Simulation summary

According to r2SCAN, a Bi_Ge center in Ni9Ge2As (space group P4/mmm) (1 in 8) has a substitution energy of 2.32 eV.